{"compound": "an SnS-type monolayer of SnGeS2 (Ge and S above, Sn and S below)", "system": "in a form that is relaxed from a start with the two planes slid opposite ways, and the metals close together between the chalcogens, on the polar form's lattice", "method": "DFT (PBEsol)", "remark": "not checked against measurements", "ΔE vs. the polar structure [meV per 4-atom cell]": 212.06}